Compound & Space group & System & Functional & Remark & Result \\
\hline
Ga4SbAs3 & Pmn21 & - & r2SCAN+rVV10 & - & ΔE$_f$ -0.35 eV per atom \\
YTa6Ru3 & P4/mmm & (001) surface & RPBE & - & E$_{ad}$ of O using RPBE -2.01 eV \\
Bi dissolved in Ag at 410°C under −1.5 GPa & - & - & PBEsol & positive pressure is hydrostatic tension & binding energy between a solute atom and a vacancy 0.280 eV; pre-exponential frequency factor 1.87 THz \\
In$_2$Ba$_3$N$_2$ & Cmcm & - & HSE06 & - & computed energy band gap 0.00 eV \\